Simulation summary

r2SCAN run on Ta (Im-3m, No. 229), under uniaxial compression along [110], all other stress components relaxed finished: frequency of the softest non-translational phonon mode in a small supercell under 10% compressive strain (negative values denote imaginary modes) = 0.90 THz